Computed values

InBSi in P6$_{3}$/mmc, hexagonal was studied in PET-OMAD-S (machine-learned potential), where its bulk modulus B$_{0}$ equals 70 GPa.

Within PET-OMAD-S (machine-learned potential), TiSF$_{2}$ in P4/mmm, tetragonal (fixed HfSF$_{2}$ cell) is found to have a bulk modulus B$_{0}$ of 45 GPa.

Within vdW-DF-cx, LiIrIn$_{2}$ in Fm$\bar{3}$m, cubic is found to have a bulk modulus B$_{0}$ of 112 GPa.

cubic Laves phase Au$_{2}$Bi was studied in DFT (PBEsol), where its bulk modulus B$_{0}$ equals 123 GPa.

Zr$_{3}$Si$_{3}$N$_{8}$ in R3, rhombohedral was studied in MACE-MPA-0+D3(BJ) (machine-learned potential), where its bulk modulus B$_{0}$ equals 146 GPa.

VIn$_{3}$O$_{6}$ in R3, rhombohedral was studied in PET-OMat-S (machine-learned potential), where its bulk modulus B$_{0}$ equals 160 GPa.

PtCuAl$_{4}$ in P4/mmm, tetragonal was studied in MACE-MPA-0 (machine-learned potential), where its bulk modulus B$_{0}$ equals 106 GPa.

WS3 in P4/nmm was studied in PET-MAD-S 1.6 (machine-learned potential), where its bulk modulus B$_{0}$ equals 44 GPa.

PIN in Amm2, orthorhombic was studied in MACE-MPA-0 (machine-learned potential), where its bulk modulus B$_{0}$ equals 81 GPa.

Cd$_{2}$HgSe$_{3}$ in Imm2, orthorhombic was studied in Stillinger-Weber (force field), where its bulk modulus B$_{0}$ equals 53 GPa.

Within SevenNet-l3i5 (machine-learned potential), Mg2SnPCl3 in P4/mmm is found to have a bulk modulus B$_{0}$ of 62 GPa.

Within PBE+D3(BJ), tellurium-I is found to have a bulk modulus B$_{0}$ of 36 GPa. Experiment gives it a bulk modulus of 23 GPa (298 K).